{"compound": "the reaction Ta(CH3C(CH2)(CH3)N)* → Ta* + CH3C(CH2)(CH3)N* on Al-terminated Al3Ta(110)", "method": "rev-vdW-DF2", "remark": "the surface itself rearranges", "Ta-N distance in the transition state (breaking bond) [Å]": 3.23, "magnitude of the transition state's imaginary frequency (rigid slab) [cm-1]": 99, "net Bader charge on the adsorbate in the transition state [e]": -2.49, "zero-point correction to the forward barrier [eV]": -0.04}
{"compound": "Ta(NH)Cl₂* → TaCl₂* + NH* on the N-terminated ε-TaN(101̄1) surface", "method": "rev-vdW-DF2", "remark": "the saddle has no imaginary mode on a rigid slab; the barrier may be far too high, as the path may not begin at the reactant's lowest pose", "Ta-N distance in the transition state (breaking bond) [Å]": 3.09, "net Bader charge on the adsorbate in the transition state [e]": -0.61, "zero-point correction to the forward barrier [eV]": -0.01}